DFT results

K4AgAuSbAs in Cm (biaxial ε∥ = +1.5%, (001) plane) was studied in B3PW91, where its theoretical smallest valence-to-conduction band gap at the same k-point equals 2.186 eV.